Compound & Case & Functional & Remark & Result \\
\hline
InGaZnO₄ quenched into the amorphous state at 270 K ps⁻¹ & Zn atom (bonded to 4 O at 1.90 to 2.01 Å) (the lower in coupling of 2 such), quenched, defect-free, sample ID 5 & r²SCAN & such values missed their lab check; a learned potential made the glass & quadrupole coupling C_Q of ⁶⁷Zn -17.7 MHz; field-gradient asymmetry η 0.49 \\
Ga-Zn-O in the amorphous phase (Ga:Zn at. ratio 1:1) & Zn atom (bonded to 4 O and 1 H; to 4 O without the defect; 1.88 Å from the defect) at interstitial H (charge -1; as H on metal; nearest metals Zn at 1.7 Å, Zn at 1.9 Å, Zn at 2.3 Å, Zn at 2.8 Å and Zn at 3.0 Å) & r²SCAN & such values missed their lab check; a learned potential made the glass; usually not the lowest form at this charge; includes a lasting rearrangement of the glass & quadrupole coupling C_Q of ⁶⁷Zn -14.0 MHz; field-gradient asymmetry η 0.83 \\
amorphous In-Ga-Zn oxide (In:Ga:Zn = 1:1:4) & Zn atom (bonded to 4 O at 1.97 to 2.06 Å), defect-free, quenched sample 2 & HSE06 on r²SCAN geometries & such values missed their lab check; a learned potential made the glass & quadrupole coupling C_Q of ⁶⁷Zn -18.7 MHz \\
In-Zn-O in the amorphous phase (In:Zn at. ratio 1:3) & Zn atom (bonded to 4 O at 1.94 to 2.04 Å), quenched, defect-free, sample ID 2 & LAK on r²SCAN geometries & such values missed their lab check; a learned potential made the glass & quadrupole coupling C_Q of ⁶⁷Zn 15.2 MHz \\
amorphous In-Ga-Zn-O (In:Ga:Zn = 5:1:3) & Zn atom (bonded to 5 O; 3.97 Å from the defect) at an O vacancy (charge +2; the missing O was bonded to 1 Ga and 2 Zn; nearest metals Zn at 2.4 Å, Zn at 2.5 Å, Ga at 2.7 Å, In at 2.9 Å and Ga at 3.4 Å) & HSE06 on r²SCAN geometries & such values missed their lab check; a learned potential made the glass & quadrupole coupling C_Q of ⁶⁷Zn 20.6 MHz \\
amorphous In-Ga-Zn-O (In:Ga:Zn = 1:3:6) & Zn atom (bonded to 4 O; 2.96 Å from the defect) at an O vacancy (charge 0; the missing O was bonded to 1 In and 2 Zn; nearest metals Zn at 1.6 Å, Zn at 1.7 Å, In at 1.9 Å, Zn at 3.0 Å and Zn at 3.0 Å) & r²SCAN & such values missed their lab check; a learned potential made the glass & quadrupole coupling C_Q of ⁶⁷Zn -18.3 MHz; field-gradient asymmetry η 0.09 \\
amorphous In-Ga-Zn-O (In:Ga:Zn = 3:1:2) & Zn atom (bonded to 4 O; 3.04 Å from the defect) at interstitial H (charge -1; as a hydroxyl; nearest metals Zn at 2.4 Å, Zn at 2.4 Å, Zn at 2.5 Å, In at 2.8 Å and In at 2.9 Å) & LAK on r²SCAN geometries & such values missed their lab check; a learned potential made the glass; metals trap two of the electrons, and in HSE06 such forms are almost never as stable as charge +1; the sign means little, as η is near 1 & quadrupole coupling C_Q of ⁶⁷Zn -15.4 MHz \\
amorphous In-Ga-Zn oxide (In:Ga:Zn = 1:1:2) & Zn atom (bonded to 4 O; 3.79 Å from the defect) at interstitial H (charge +1; as a hydroxyl; nearest metals Zn at 2.6 Å, In at 2.6 Å, In at 2.8 Å, Zn at 2.8 Å and Ga at 3.0 Å) & r²SCAN & such values missed their lab check; a learned potential made the glass & quadrupole coupling C_Q of ⁶⁷Zn -9.8 MHz; field-gradient asymmetry η 0.81 \\